Simulation summary

## CoPt3Si8 in Pm-3m
DFT-LDA results
volume: 14.7 Å³/atom

## Hf3Zn2In in P4/mmm
PET-OMat-S (machine-learned potential) results
volume: 19.3 Å³/atom

## CrIrAu2 in P4/mmm
HSE results
volume: 15.8 Å³/atom

## B3N2P in I-4m2, -0.75% isotropic strain within the (110) plane
r²SCAN results
volume: 7.6 Å³/atom

## Nb2Au3 in Fmmm
PET-OMAD-S (machine-learned potential) results
volume: 16.9 Å³/atom

## LuHf2NbO8 in I-4
r²SCAN results
volume: 11.4 Å³/atom

## InGaZnO4 in R3m, -1% biaxial strain in the (0001) plane
PET-OMat-S (machine-learned potential) results
volume: 12.0 Å³/atom

## Rh7Ga in Fm-3m
AM05 results
volume: 13.4 Å³/atom